* gas-phase reaction PbCl4 → PbCl3 + Cl: PBE0-D3(BJ) r(Pb-Cl), leaving ligand, reactant geometry 2.374 Å, total Wiberg-Mayer bond order to the dissociating ligand 0.82, compliance-based force constant of the bond that breaks 214 N/m, Q_Bader(L), L = leaving ligand, reactant geometry -0.43 e, D_e to unrelaxed fragments 255 kJ/mol